Compound, System, Theory, Remark, Result
Pbca-phase HfO₂:Y (Y on 6.25% of cation sites) with compensating vacancies on 1.56% and further uncompensated vacancies on 1.56% of O sites, "stress-free, one quasi-random Hf30Y2O62 cell", r2SCAN+rVV10, -, effective coordination number of yttrium 6.9; average first-shell bond length of Y 2.283 angstrom; effective coordination number of hafnium 6.5; average first-shell bond length of Hf 2.125 angstrom; effective coordination number of oxygen 3.4; average first-shell bond length of O 2.130 angstrom
amorphous In-Ga-Zn oxide (In:Ga:Zn = 2:2:1), "Zn atom (neighbours O at 1.89, 1.92, 1.95 and 2.09 Å; nearest metal Ga at 2.91 Å; 2.39 Å from the defect) at interstitial H (charge +1; as a hydroxyl; nearest metals Zn at 2.4 Å, Zn at 2.6 Å, In at 2.7 Å, In at 2.7 Å and In at 2.8 Å)", r²SCAN, "not checked against measurements; a learned potential made the glass; without the cell's charged background, about 0.2 eV higher per unit of positive charge; with the core hole its sign may differ", "Zn 1s XPS binding energy shift (initial-state approximation) referenced to the mean of all Zn sites in the defect-free film 0.11 eV; Zn 1s binding energy shift without final-state effects, relative to the same atom in the absence of the defect 0.48 eV"
"orthorhombic Pca2_1 ZrO₂ doped with Ge on 3.12% of the cation sites, with uncompensated vacancies on 1.56% of the O sites", "stress-free, one quasi-random Zr31GeO63 cell, uniform polarization reversal through the tetragonal structure", r2SCAN+rVV10, this method missed its lab check; real films switch at far lower fields, "intrinsic coercive field for forward switching, from the steepest slope of the energy path 11.1 MV/cm; intrinsic coercive field for backward switching, from the steepest slope of the energy path 5.9 MV/cm"
F-covered NiAl(110) (4.3 F/nm² on the terrace), "etch step *NiF + *F → NiF2(g) (the Ni is an adatom, and takes F from the terrace), 0.92 nm² cell", r2SCAN+rVV10, the open-shell product is less sure, ΔZPE for the step to the separated products -0.04 eV